Computed values

Crystal; Space group; Method; Result
intermetallic Sr₂Pt₂In₃; C2/m; DFT-r2SCAN; "nearest neighbours (Pt–In) 2.76 Å; nearest neighbours (Sr–Pt) 3.15 Å"
La₂Sc₂CBi₂; I4/mmm; r²SCAN+rVV10; "nearest neighbours (Sc–C) 2.31 Å; nearest neighbours (La–C) 2.69 Å; nearest neighbours (Sc–Bi) 3.17 Å"